DFT results

crystal & system & theory & remark & result \\
\hline
amorphous 2:1:2 indium-gallium-zinc oxide & O atom (bonded to 1 In and 2 Zn at 1.94 to 2.07 Å), melt-quench model no. 5, without defects & r²SCAN & such values missed their lab check; a learned potential made the glass & ¹⁷O quadrupole coupling C_Q (eQV_zz/h) -2.19 MHz; EFG asymmetry parameter η 0.84 \\
amorphous 1:2:1 indium-gallium-zinc oxide & O atom (bonded to 3 In and 1 Zn; 2.90 Å from the defect) at an O vacancy with one H 3.9 Å away (charge -1; as H on metal; the missing O was bonded to 2 Ga and 1 Zn; the metals nearest to the vacant site are Ga at 1.3 Å, Ga at 2.1 Å, In at 2.1 Å, Ga at 3.3 Å and Ga at 3.4 Å) & LAK on r2SCAN geometries & such values missed their lab check; a learned potential made the glass; metals trap two of the electrons, and in HSE06 such forms are almost never as stable as charge +1 & ¹⁷O quadrupole coupling C_Q (eQV_zz/h) 2.15 MHz \\
In-Ga-O in the amorphous phase (In:Ga at. ratio 1:5) & O atom (bonded to 3 Ga; 3.15 Å from the defect) at interstitial H (charge -1; as a hydroxyl; nearest metals Ga at 2.3 Å, Ga at 2.8 Å, Ga at 2.8 Å, Ga at 2.8 Å and Ga at 3.2 Å) & r²SCAN & such values missed their lab check; a learned potential made the glass; the structure isn't a minimum in HSE06; metals trap two of the electrons, and in HSE06 such forms are almost never as stable as charge +1; the sign means little, as η is near 1 & ¹⁷O quadrupole coupling C_Q (eQV_zz/h) 3.26 MHz; EFG asymmetry parameter η 0.99 \\
amorphous 4:1:1 indium-gallium-zinc oxide & O atom (bonded to 4 In at 2.13 to 2.35 Å), melt-quench model no. 5, without defects & r²SCAN & such values missed their lab check; a learned potential made the glass; the sign means little, as η is near 1 & ¹⁷O quadrupole coupling C_Q (eQV_zz/h) 2.67 MHz; EFG asymmetry parameter η 0.95 \\
Ga-Zn-O in the amorphous phase (Ga:Zn at. ratio 5:1) & O atom (bonded to 2 Ga and 2 Zn; 3.20 Å from the defect) at interstitial H (charge +1; as a hydroxyl; nearest metals Ga at 2.3 Å, Zn at 2.4 Å, Zn at 2.8 Å, Ga at 3.0 Å and Ga at 3.3 Å) & HSE06 on r2SCAN geometries & such values missed their lab check; a learned potential made the glass & ¹⁷O quadrupole coupling C_Q (eQV_zz/h) -2.98 MHz \\
In-Ga-O in the amorphous phase (In:Ga at. ratio 1:2) & O atom (bonded to 3 In; 3.66 Å from the defect) at an O vacancy holding one H (charge +1; as H on metal; the missing O was bonded to 1 In and 3 Ga; nearest metals Ga at 1.9 Å, Ga at 1.9 Å, Ga at 2.2 Å, In at 2.3 Å and Ga at 3.4 Å) & HSE06 on r2SCAN geometries & such values missed their lab check; a learned potential made the glass & ¹⁷O quadrupole coupling C_Q (eQV_zz/h) 4.65 MHz \\
In-Ga-O in the amorphous phase (In:Ga at. ratio 2:1) & O atom (bonded to 3 In and 1 Ga; 2.85 Å from the defect) at an O vacancy holding one H (charge +1; as H on metal; the missing O was bonded to 1 In and 2 Ga; nearest metals Ga at 1.8 Å, Ga at 2.0 Å, In at 2.6 Å, In at 3.3 Å and In at 3.3 Å) & r²SCAN & such values missed their lab check; a learned potential made the glass & ¹⁷O quadrupole coupling C_Q (eQV_zz/h) 2.19 MHz; EFG asymmetry parameter η 0.51 \\
In-Zn-O in the amorphous phase (In:Zn at. ratio 1:2) & O atom (bonded to 4 In at 2.13 to 2.53 Å), melt-quench model no. 3, without defects & r²SCAN & such values missed their lab check; a learned potential made the glass & ¹⁷O quadrupole coupling C_Q (eQV_zz/h) 2.33 MHz; EFG asymmetry parameter η 0.85 \\
amorphous 1:3:6 indium-gallium-zinc oxide & O atom (bonded to 2 Ga and 1 Zn; 3.81 Å from the defect) at interstitial H (charge +1; as a hydroxyl; nearest metals Ga at 2.4 Å, Zn at 2.6 Å, Zn at 2.6 Å, Ga at 2.8 Å and Zn at 3.1 Å) & r²SCAN & such values missed their lab check; a learned potential made the glass & ¹⁷O quadrupole coupling C_Q (eQV_zz/h) 4.23 MHz; EFG asymmetry parameter η 0.59 \\
In-Ga-O in the amorphous phase (In:Ga at. ratio 1:1) & O atom (bonded to 2 In and 1 Ga at 1.84 to 2.24 Å), melt-quench model no. 8, without defects & HSE06 on r2SCAN geometries & such values missed their lab check; a learned potential made the glass; the sign means little, as η is near 1 & ¹⁷O quadrupole coupling C_Q (eQV_zz/h) 4.89 MHz \\
amorphous 1:4:1 indium-gallium-zinc oxide & O atom (neighbours Ga at 1.88 Å (which has 3 O), Zn at 1.92 Å (4 O), In at 2.09 Å (5 O); 2.92 Å from the defect) at an O vacancy (charge 0; the missing O was bonded to 3 Ga and 1 Zn; nearest metals Ga at 1.4 Å, Ga at 1.8 Å, Ga at 2.4 Å, Zn at 2.5 Å and Ga at 3.7 Å) & r²SCAN & such values missed their lab check; a learned potential made the glass & ¹⁷O quadrupole coupling C_Q (eQV_zz/h) 5.26 MHz; EFG asymmetry parameter η 0.49 \\
amorphous Ga-Zn oxide (Ga:Zn = 1:1) & O atom (bonded to 1 Ga and 3 Zn at 1.84 to 2.10 Å), defect-free, quenched sample 6 & r²SCAN & such values missed their lab check; a learned potential made the glass & ¹⁷O quadrupole coupling C_Q (eQV_zz/h) -1.47 MHz; EFG asymmetry parameter η 0.18 \\
amorphous 3:2:1 indium-gallium-zinc oxide & O atom (bonded to 3 In and 1 Ga at 1.95 to 2.56 Å), melt-quench model no. 5, without defects & r²SCAN & such values missed their lab check; a learned potential made the glass & ¹⁷O quadrupole coupling C_Q (eQV_zz/h) -2.04 MHz; EFG asymmetry parameter η 0.89 \\
amorphous Ga-Zn oxide (Ga:Zn = 2:1) & O atom (bonded to 2 Ga and 1 Zn; 3.09 Å from the defect) at an O vacancy (charge 0; the missing O was bonded to 2 Ga and 2 Zn; nearest metals Ga at 1.6 Å, Ga at 1.8 Å, Zn at 2.5 Å, Zn at 2.6 Å and Zn at 2.8 Å) & r²SCAN & such values missed their lab check; a learned potential made the glass & ¹⁷O quadrupole coupling C_Q (eQV_zz/h) 5.75 MHz; EFG asymmetry parameter η 0.24 \\
Ga-Zn-O in the amorphous phase (Ga:Zn at. ratio 1:5) & O atom (bonded to 1 Ga and 3 Zn; 2.71 Å from the defect) at interstitial H (charge +1; as a hydroxyl; nearest metals Zn at 2.4 Å, Zn at 2.5 Å, Zn at 2.6 Å, Zn at 2.6 Å and Ga at 2.8 Å) & r²SCAN & such values missed their lab check; a learned potential made the glass & ¹⁷O quadrupole coupling C_Q (eQV_zz/h) 3.38 MHz; EFG asymmetry parameter η 0.59 \\
amorphous In-Ga-Zn oxide (In:Ga:Zn = 2:3:1) & O atom (bonded to 2 Ga and 1 Zn; 3.91 Å from the defect) at interstitial H (charge +1; as a hydroxyl; nearest metals Zn at 2.5 Å, Ga at 2.6 Å, In at 2.6 Å, In at 2.7 Å and In at 2.7 Å) & r²SCAN & such values missed their lab check; a learned potential made the glass & ¹⁷O quadrupole coupling C_Q (eQV_zz/h) 5.25 MHz; EFG asymmetry parameter η 0.50 \\